Simulation summary

With PBEsol, we obtain for a (001)-oriented surface of rock salt zirconium nitride [Fm3̄m] (11.5-Å-thick slab) (remark: doubtful: it includes the strain energy of another functional's geometry) a surface energy of 1.7 J/m2.
Calculations on HfSTe [P3m1] with rev-vdW-DF2 yield an energy of formation of -1.4 eV/atom.
With WC, we obtain for SnSi4C3Ge2 [P3m1] a density of states within about 0.4 eV of the Fermi level of 0.133 states/eV per atom.
With PBE+D3(BJ), we obtain for ordered In₀.₅Ga₀.₅Se₀.₇₅Te₀.₂₅ [Pm] (remark: without LO-TO splitting) a top optical phonon of 258 cm-1.
Calculations on ZrSnS₂Se₂ [P2/m] with PBE+D3(BJ) yield a lattice constant a of 5.885 Å, a lattice constant b of 3.711 Å, a lattice constant c of 6.582 Å and a β of the conventional cell of 93.80 °.
With PBE, we obtain for a neutral Mo vacancy in KMo2AgC2 [P-6m2] (24-atom cell) a density of states within about 0.4 eV of the Fermi level of 0.582 states/eV per atom.
Calculations on a (010)-oriented surface of ordered NbAs₀.₅P₀.₅ [Pc] (9.6-Å-thick slab) with PBE (remark: doubtful: it includes the strain energy of another functional's geometry) yield a surface energy of 1.8 J/m2.
With PBE+D3(BJ), we obtain for a freestanding sheet of ScSbSe₂Te [R3m] (3L) (remark: doubtful) a work function of 3.7 eV.